DFT results

Compound	Symmetry	Functional	Average volume per atom [Å^3/atom]
MnPtNi2	P4/mmm	SevenNet-l3i5 (machine-learned potential)	13